Compound, Symmetry, System, Theory, Volume calculated with the RPBE functional [Å³ per atom], RPBE formation energy [eV atom⁻¹]
monoclinic Na5LiB6O12, No. 5, compare: mixture, RPBE, 8.77, -2.019